[r2SCAN+rVV10] B2O3(01−11) with an Au(111) overlayer: interlayer distance at the interface = 2.76 Å
[r2SCAN+rVV10] InTaO4(010) with a Pt(111) overlayer: interlayer distance at the interface = 2.08 Å
[r2SCAN+rVV10] CaF2(111) with a Pb(111) overlayer: interlayer distance at the interface = 3.16 Å
[r2SCAN+rVV10] CaTiO3(001) with a Nb(110) overlayer: interlayer distance at the interface = 1.46 Å
[r2SCAN+rVV10] NaCl(001) with a Pd(001) overlayer: interlayer distance at the interface = 2.64 Å
[r2SCAN+rVV10] tetragonal zirconia-structured ZrO2(101) with an Os(0001) overlayer: interlayer distance at the interface = 2.07 Å
[r2SCAN+rVV10] ThO2(110) with an Ir(001) overlayer: interlayer distance at the interface = 2.26 Å
[r2SCAN+rVV10] PbF2(111) with an Au(111) overlayer: interlayer distance at the interface = 2.64 Å
[r2SCAN+rVV10] β-gallia-structured Al2O3(100) with a NiAl(110) overlayer: interlayer distance at the interface = 2.41 Å
[r2SCAN+rVV10] LaInO3(100) with an Ir(111) overlayer: interlayer distance at the interface = 2.04 Å
[r2SCAN+rVV10] rock salt-structured TaN(110) with a K(110) overlayer: interlayer distance at the interface = 2.11 Å
[r2SCAN+rVV10] MgF2(110) with a Sb(0001) overlayer: interlayer distance at the interface = 2.53 Å
[r2SCAN+rVV10] Bi2O3(−101) with a Rh(111) overlayer: interlayer distance at the interface = 2.15 Å
[r2SCAN+rVV10] NaF(110) with an Al(111) overlayer: interlayer distance at the interface = 2.39 Å
[r2SCAN+rVV10] K(110) on HfO2(210) (polar orthorhombic hafnia structure): interlayer distance at the interface = 1.65 Å
[r2SCAN+rVV10] MgO(110) with a Pd(111) overlayer: interlayer distance at the interface = 2.18 Å